DFT results

the KNaPH(11-20) surface (P3m1, No. 156) (thickness t = 9.9 Å) was studied in HISS, where its ionization potential equals 3.50 eV.

Within HSE06, the Sc4ZrCu5(101) surface (P4/mmm, No. 123) (thickness t = 12.6 Å) is found to have a calculated band gap Eg of 0.00 eV.

CsMgZn3As3 (Pmm2, No. 25) was studied in PBEsol, where its calculated band gap Eg equals 0.21 eV.

Within MS-PBEl, Pt substituting for Co in CoNi2Ga3 (P4/mmm) (1 in 4) (remark: doubtful: it includes the strain energy of another functional's geometry) is found to have a substitutional energy of -0.75 eV.

Au substituting for Ag in Ti3AgCu4 (Pmm2) (1 in 4) was studied in r2SCAN+rVV10, where its substitutional energy equals -0.83 eV.

MgZr3N (Pm-3m, No. 221) was studied in LDA, where its mean density of states in a window of roughly ±0.4 eV centred on EF equals 0.570 states/eV per atom.

Within EAM (force field), NiAgCu2 (R3m) is found to have a cell volume per atom of 13.3 Å³ per atom.

Ga substituting for Cu in Cu2Al3 (P-3m1) (1 in 12) was studied in HSEsol, where its mean density of states in a window of roughly ±0.4 eV centred on EF equals 0.231 states/eV per atom.

A neutral interstitial Cu atom (Cu_i) in Hf2Ti2S5Se3 (Pm, No. 6) (relative to the pure elements, supercell of 24 atoms) was studied in r2SCAN+D3(BJ), where its ΔEf equals 0.08 eV.

the CsNaPH(11-20) surface (P3m1, No. 156) (thickness t = 20.3 Å) was studied in HSE06, where its calculated direct band gap equals 1.673 eV.

A 2D slab of NaH3O2 (Pbca, No. 61) (number of layers: 2) was studied in HSE06+D3, where its E_vac − E_CBM equals 0.90 eV.

Within r2SCAN, the Zr2InN(001) surface (Cmcm, No. 63) (thickness t = 9.2 Å) is found to have an electron work function of 3.45 eV.

Within WC, a neutral Ag vacancy (site 2 of 2) in LaAu10Ag2 (P-1) (26-atom cell) is found to have a mean density of states in a window of roughly ±0.4 eV centred on EF of 0.290 states/eV per atom.

WMoCrC3 (Amm2) was studied in HSE06, where its calculated band gap Eg equals 0.00 eV.

Within HSE06, the TiNbRu2(110) surface (P4/mmm, No. 123) (thickness t = 4.3 Å) is found to have an electron work function of 4.37 eV.

Zr3VS8 (R-3m) was studied in PBEsol, where its mean density of states in a window of roughly ±0.4 eV centred on EF equals 0.343 states/eV per atom, its DOS spin polarization near EF equals 76.33 % and its highest spin magnetic moment among all atomic sites equals 0.993 μB.